First-principles data

ScCoO3 [P63/mmc], at 3 GPa by PET-OMat-S (machine-learned potential) -> enthalpy relative to the P4mm phase -241.7 meV per atom